{"formula": "LaGe2BiO6", "sg": "R-3m", "xc": "PET-OMat-S (machine-learned potential)", "VRH shear modulus G [GPa]": 27.98, "aggregate Young's modulus Y (VRH) [GPa]": 72.99, "Hill-averaged Poisson ratio": 0.304, "isotropic aggregate VP [km s⁻¹]": 4.380, "S-wave velocity of the polycrystalline material [km s⁻¹]": 2.323, "θD from the mean sound velocity [K]": 290.3}